When GaFeV [I4mm, #107] is calculated with GGA-PBEsol, the θ_D from elastic constants is 486.3 K.